## Cr(111)/wz-AlN(0001)/Cr(111) heterostructure under short-circuit conditions, 8 cation planes thick, bcc Cr strained to fit the film, abrupt single-domain model, at the interface that the polarization points toward
r2SCAN+rVV10 results
remark: not checked against measurements; an electrode reconstructed; the film reconstructed here
d(outermost film cations–first electrode plane): 1.86 Å
buckling of the first electrode layer: 0.40 Å
areal Bader charge density of the nearer half of the electrode: -3.00 e/nm²
average Bader charge of the film's outermost N atoms: -2.38 e
Δz_max of the film's N beyond its outermost cations: -0.48 Å

## a shorted capacitor of polar (Pca21) HfO2 (111) between Ru(0001) electrodes, 6 cation planes thick, hcp Ru strained to fit the film, abrupt single-domain model, polarization counted from cubic fluorite, with 1/2 O removed for each outermost cation at its top interface, polarized away from the top interface, at the interface that the polarization points away from
r2SCAN+rVV10 results
remark: not checked against measurements
d(outermost film cations–first electrode plane): 2.58 Å
buckling of the first electrode layer: 0.16 Å
areal Bader charge density of the nearer half of the electrode: -2.39 e/nm²
average Bader charge of the film's outermost O atoms: -1.26 e
Δz_max of the film's O beyond its outermost cations: 0.53 Å